Computed values

Formula  Symmetry  Case  Theory  Result
Ag2CeN2  P-3m1, #164  (0001)-plane biaxial strain: +2.4%  r²SCAN+D3(BJ)  strain energy E_s 9.996 meV/atom; ⟨σ_∥⟩ (tension positive) 4.579 GPa
Ge2SeSn2Te3  Cm, #8  shear strain of +4.5% between the [010] and [001] directions  PBEsol  strain energy E_s 6.050 meV/atom; shear stress 1.550 GPa
Ag2PdSe  Cmcm, #63  -2.25% biaxial strain in (001), no Poisson relaxation  PET-OMAD-S (machine-learned potential)  strain energy E_s 13.62 meV/atom; ⟨σ_∥⟩ (tension positive) -5.886 GPa
Al4InN2P3  R3m, #160  +2% biaxial strain in (0001), no Poisson relaxation  PBEsol  strain energy E_s 9.523 meV/atom; ⟨σ_∥⟩ (tension positive) 4.335 GPa